Calculated properties

## Ca3 O6 Ta1 (R-3)
r2SCAN results
density of states at the Fermi level with spin-orbit coupling: 0.76 per eV per atom
E_coh (SOC): 6.14 eV atom⁻¹

## Na3 O8 P2 Sc1 (C2/m)
r2SCAN results
⟨q_Bader⟩(Na): 0.89 e
⟨q_Bader⟩(Sc): 2.20 e
⟨q_Bader⟩(P): 3.87 e
⟨q_Bader⟩(O): -1.58 e

## SmDy3S6 (P21/m)
r2SCAN shifted to the HSE06 gap results
real part of the refractive index at 589 nm with the electric field 3° off the a axis: 2.65
refractive index along the b axis at 589 nm: 2.69
refractive index n for 589 nm light polarised almost normal to the a–b plane: 2.69

## Rb2MgPaSe4 (P2/m)
r2SCAN+rVV10 results
electron occupation of the 4p subshell per rubidium atom: 6.0
normalized first moment of the occupied Rb 4p projected density of states about the VBM: -12.04 eV
electron occupation of the 6d subshell per protactinium atom: 2.4
electron occupation of the 5f subshell per protactinium atom: 1.8
normalized first moment of the occupied Pa 5f projected density of states about the VBM: -1.02 eV
electron occupation of the 4p subshell per selenium atom: 4.9

## NiPd6Cu5 (Cmmm)
r2SCAN results
resistivity–mean free path product along the worst axis: 15.9 ×10⁻¹⁶ Ω m²
transport spin polarisation: 35 %

## Cr2 O15 P5 (P2/c)
r2SCAN+U results
electron band mass: 9.50 m_e

## Hg3 Ho1 (P63/mmc)
r2SCAN results
density of states at the Fermi level: 0.44 per eV per atom

## Cs3 La1 S6 Y2 (C2/m)
r2SCAN+rVV10 shifted to the HSE06 gap results
index of refraction at 589 nm for light polarized perpendicular to the ab-plane: 2.20
refractive index along the b axis at 589 nm: 2.27
refractive index along the a axis at 589 nm: 2.28